1. ZnH2O2, isolated sheet: DFT-r2SCAN (remark: doubtful) hole eff. mass (directional harmonic avg.) 1.308 m_e
2. triclinic Re3S4Cl (P-1, No. 2), under biaxial strain of -3% in the (001) plane: PBE+D3(BJ) hole eff. mass (directional harmonic avg.) 0.632 m_e, strain energy E_s 19.05 meV/atom, mean in-plane normal stress in the tension-positive convention -5.347 GPa
3. trigonal Na3BiSbCl9 (P3m1, No. 156): RPBE hole eff. mass (directional harmonic avg.) 0.695 m_e
4. tetragonal KLaTi2O6 (P4/mmm, No. 123), lattice fixed to that of KLaHf2O6: DFT-r2SCAN (remark: doubtful) hole eff. mass (directional harmonic avg.) 1.561 m_e
5. trigonal Al6PAs5 (P3m1, No. 156): DFT-r2SCAN hole eff. mass (directional harmonic avg.) 0.294 m_e
6. α-tellurium dioxide (P41212, No. 92), under biaxial strain of -3% in the (100) plane: DFT-PBEsol hole eff. mass (directional harmonic avg.) 1.549 m_e, strain energy E_s 7.583 meV/atom, mean in-plane normal stress in the tension-positive convention -2.751 GPa
7. β-bismuth monoiodide: DFT (LDA) hole eff. mass (directional harmonic avg.) 0.709 m_e
8. rhombohedral CuAlTi2O6 (R3, No. 146): WC (remark: doubtful) hole eff. mass (directional harmonic avg.) 4.243 m_e
9. rhombohedral Pb4GeSeTe4 (R3m, No. 160): PW91 (remark: doubtful) hole eff. mass (directional harmonic avg.) 0.494 m_e
10. rhombohedral ordered Mg0.5Cd0.5HfO3 (R3, No. 146): DFT-PBEsol hole eff. mass (directional harmonic avg.) 1.488 m_e
11. Pb2TiSnO6 (P4/mmm): DFT-PBE (remark: doubtful) hole eff. mass (directional harmonic avg.) 1.422 m_e
12. monoclinic YSc2In3N6 (C2/m, No. 12), under biaxial strain of +1% in the (010) plane: DFT-PBE (remark: doubtful) hole eff. mass (directional harmonic avg.) 0.566 m_e
13. tetragonal SrAl2TiO6 (P4/mmm, No. 123): DFT-PBEsol hole eff. mass (directional harmonic avg.) 0.621 m_e
14. monoclinic PbS2O5 (P21/c, No. 14), (001) biaxial strain, ε_∥ = +3%, ε_⊥ = 0: DFT-PBEsol hole eff. mass (directional harmonic avg.) 1.741 m_e, strain energy E_s 2.307 meV/atom, mean in-plane normal stress in the tension-positive convention 1.087 GPa
15. trigonal ordered In0.5Al0.5Sb (P3m1, No. 156): DFT-r2SCAN hole eff. mass (directional harmonic avg.) 0.143 m_e
16. CsAu3Se2 (P-3m1), on the lattice of CsAu3S2: DFT-PBE hole eff. mass (directional harmonic avg.) 0.603 m_e